Computed values

When HfTi₃Zr₄N₂ (Fmmm) is calculated with LDA (remark: doubtful: it includes the strain energy of another functional's geometry), the formation energy per atom is -0.97 eV per atom.
When Li2Ga2S3Se (C2) is calculated with r2SCAN+rVV10 (remark: doubtful: it includes the strain energy of another functional's geometry), the formation energy per atom is -1.18 eV per atom.
When HfPt₅Al₄ (P4/mmm) is calculated with optB88-vdW (remark: doubtful: it includes the strain energy of another functional's geometry), the formation energy per atom is -0.97 eV per atom.
We ran SCAN on TiC (P-6m2) and found that its formation energy per atom is -0.29 eV per atom. As measured, TiC (face-centred cubic, Fm-3m) has a formation enthalpy of -183.8 kJ/mol (298 K).
We ran PET-OMAD-S (machine-learned potential) on fluorite CaF₂ and found that its orientation-averaged phonon thermal conductivity at 300 K is 8.867 W/m-K and its average κ_L at 300 K (isotopically pure) is 8.911 W/m-K. Measurements on it find a thermal conductivity of 9.71 W/(m K) (cubic, single crystal, 309 K).
We ran PBEsol on TiIrSi₂ (Pmc2₁) and found that its formation energy per atom is -0.59 eV per atom.
We ran B3LYP on Rb2PtSe2 (Immm) (+3.6% biaxial strain in the (100) plane, other dimensions held) and found that its lowest ω_opt(Γ) (< 0 if imaginary) is 36.23 cm⁻¹.
We ran BEEF-vdW on V2Se (P4/nmm) and found that its atomic volume is 16.5 Å^3/atom.